{"compound": "PbSe", "system": "two-dimensional crystal, on the lattice of SnSe", "method": "GGA-PBE", "theoretical VBM–CBM gap [eV]": 1.05}
{"compound": "In2CO", "space_group": "P4/mmm", "system": "-1% biaxial strain in the (001) plane", "method": "PBE+D4", "theoretical VBM–CBM gap [eV]": 0.00}
{"compound": "Si3Ge2Sn", "space_group": "Imm2", "system": "+2.4% biaxial strain in the (001) plane", "method": "B3PW91", "theoretical VBM–CBM gap [eV]": 0.99}
{"compound": "LaYO3", "space_group": "P3m1", "method": "GW (G0W0 from PBEsol)", "theoretical VBM–CBM gap [eV]": 5.89}
{"compound": "AgHgSbS3", "space_group": "Cc", "system": "on the lattice of AgHgAsS3", "method": "GGA-PBEsol", "theoretical VBM–CBM gap [eV]": 0.70}
{"compound": "Na6ZnSn2", "space_group": "C2/m", "system": "+3.6% biaxial strain in the (010) plane", "method": "optB88-vdW", "theoretical VBM–CBM gap [eV]": 0.00}
{"compound": "RbOs2O6", "space_group": "Fd-3m", "system": "+3% uniaxial strain along [001]", "method": "GGA-PBEsol", "theoretical VBM–CBM gap [eV]": 0.00, "lab value": "unstrained RbOs2O6 (Fd-3m): band gap 0 eV (a metal, no gap)"}
{"compound": "WSeTe", "system": "two-dimensional crystal, +2.25% uniaxial strain along a shortest lattice vector", "method": "HSE06@PBE", "theoretical VBM–CBM gap [eV]": 1.84}